DFT results

Cd2ZnF6 (Immm, no. 71), pressure: 12 GPa by LDA => average electron effective mass 0.37 m_0